Within G₀W₀@r2SCAN, with spin-orbit coupling where it matters, at 300 K, CdInSbTe (R3m) (start: r²SCAN, carriers: holes) is found to have a density-of-states mass of the holes by G0W0 of 0.27 mₑ. The (11-20) surface of rhombohedral Rb4Hf4Ge3O16 (R3m, No. 160) was studied in DFT (r2SCAN), where its surface energy equals 0.97 J/m2.